Crystal & Case & Theory & Remark & Transition level above valence band of GaN (0/-1) [eV] & Transition level below conduction band of GaN (0/-1) [eV] & Transition level above valence band of amorphous Si3N4 (0/-1) [eV] & Transition level below conduction band of amorphous Si3N4 (0/-1) [eV] \\
\hline
an N vacancy near the interface of Si3N4 on the polar faces of GaN & 1.4 Å into the amorphous Si3N4 from interface 2, the N face, (000-1), of GaN against Si3N4, at a site bonded to 3 Si & HSE06 hybrid DFT & one site in one model; a metastable level; not converged with the cell's size; this method missed its lab check & 2.20 & 1.01 & 1.88 & 2.57 \\